formula	space group	case	theory	remark	result
gas-phase reaction IrI3 → IrI2 + I	-	-	a collision-limit estimate on PBE0-D3(BJ) with Lindemann falloff	not checked against measurements; a ground state's spin is unsure; spin-orbit coupling is treated only roughly	log₁₀ kub (s⁻¹), upper bound at T = 300 °C and p(N2) = 100 Pa -3.2
cubic gallium arsenide	F-43m	interstitial nickel at the 30° Shockley partial with an arsenic core, Burgers vector 1/6⟨112⟩, line along ⟨110⟩, glide plane (111), core structure: glide set, with its core atoms paired along the line, one defect per 16.0 Å of line	r2SCAN	not checked against measurements	charge transition level ε(+1/0) in the bulk, relative to the VBM 0.17 eV
cubic dysprosium oxide	Ia-3	interstitial aluminum	r2SCAN	-	Bader charge of the Al atom in charge state +3 2.54 e
metal-ferroelectric-metal stack of (001)-oriented P4mm PbTiO3 and Pt(001) electrodes at zero bias	-	17 cation planes thick, ending in PbO, fcc Pt strained to fit the film, abrupt single-domain model, with La in place of all the outermost cations at its top interface	PBEsol on r2SCAN+rVV10 geometries	not checked against measurements	Eup − E_down per unit area 0.72 J/m²
zinc blende AlN with Mg on 8.33% of the cation sites and Ta on 4.17% of the cation sites	-	stress-free, one quasi-random Al42Mg4Ta2N48 cell	HSE06 on r2SCAN+rVV10 geometries	not checked against measurements	valence band offset relative to the wurtzite phase (anion-aligned) 0.73 eV; CBO with respect to the wurtzite phase (anion-aligned, positive if higher than in wurtzite) -0.72 eV
rutile TiO2/ZrO2 (001) superlattice	-	unstressed stack of alternating 3- and 3-cation-plane slabs, Amm2 space group, ideal rutile coordinate system with b ≥ a	r2SCAN+rVV10	not checked against measurements; undoped rutile TiO2 comes out much too soft	mean Ti polar displacement along the a axis 0.076 Å; polar displacement parallel to b averaged over titanium sites 0.076 Å; mean polar displacement Δ_Ti along c 0.000 Å
P-4m2 phase of Si3Ge with indium substituted for 1.56% of its germanium atoms (1.9×10²⁰ dopants per cm³)	-	chemically ordered alloy, periodic neutral impurities, r2SCAN lattice of the undoped host, spin-orbit coupling neglected	r2SCAN	the same calculation in HSE06 missed its lab check	optical hole mass with EF shifted rigidly in the undoped host bands to give the same hole count 0.315 m_e; unscreened plasma frequency ħω_p (rigid-band model of the undoped host, same hole density) 0.908 eV
Al diffusion in bulk Cu	-	-	PBEsol	the same calculation in r2SCAN missed its lab check	Em(Al_Cu–V_Cu) 0.78 eV
gaseous SiH(OEt)3⁺	-	doublet, cation of: triethoxysilane	ωB97X-D3(BJ)	-	ZPE 6.042 eV
HNEtMe adsorbed on a free monolayer of MoS2	-	coverage 0.72 per nm², intact	HSE06-D3//r2SCAN+rVV10	not checked against measurements	adsorption energy, negative when adsorption is favourable -0.51 eV
planar-constrained hexagonal h-GaN with 25% of the cations replaced by Zn and 25% by Si	-	fully relaxed, single Ga24Zn12Si12N48 SQS	r2SCAN	not checked against measurements	a-axis lattice parameter 3.252 Å; c-axis lattice constant 4.694 Å
Ru(C5H5)2 adsorbed on the clean Ni(111) surface	-	non-dissociative adsorption, θ = 1.20 nm⁻²	r2SCAN+rVV10	at best metastable, as a reacted form is lower in r2SCAN+rVV10	distortion energy of the surface on adsorption 0.03 eV; ΔE_def of the adsorbate 0.01 eV; interaction energy of the deformed adsorbate and surface -0.93 eV; Ec^nl contribution to E_ads -0.60 eV
CFO(ads) on Ru(0001)	-	-	rev-vdW-DF2	this method missed its lab check; some starts fell apart, so it may be short-lived	formation energy ΔEf with respect to gaseous H2O, CH4, HF and H2 1.38 eV
SiO2(101) (α-cristobalite, OSiMe3: 2.4 nm⁻², OH: 2.4 nm⁻²)	-	O atom (in C4H8O; bonded to C, and to Si of the surface) of reacted butanal (turned into C5H11O (with CH3 from the slab, on Si)), adsorbed at an areal density of 0.61/nm²	PBEsol ΔSCF on r2SCAN+rVV10 geometries	its lab check passed, but had no case like this; one of several forms of this termination; other products may be lower	BE(O 1s) relative to E_vac of the surface prior to adsorption (single-line experimental calibration) 536.56 eV; O 1s core-level shift with respect to the substrate line -0.66 eV
dissociative electron ionisation of an isolated SiHFCl molecule into SiHCl⁺, atomic fluorine and 2 outgoing electrons	-	-	r2SCAN-D4//ωB97X-D3(BJ)	not checked against measurements	0 K thermochemical threshold energy 14.28 eV
hexagonal SrPt3Al2	P6/mmm	-	TASK	not checked against measurements; the lattice has imaginary phonons at 295 K in one or more functionals	ballistic conductance per unit area across the (0001) plane 0.784 ×10¹⁵ S/m²; ballistic conductance per unit area across the (10-10) plane 0.282 ×10¹⁵ S/m²; ballistic conductance per unit area across the (11-20) plane 0.299 ×10¹⁵ S/m²; ballistic conductance per unit area across the (10-11) plane 0.669 ×10¹⁵ S/m²; average Sharvin conductance per unit area over all plane orientations 0.510 ×10¹⁵ S/m²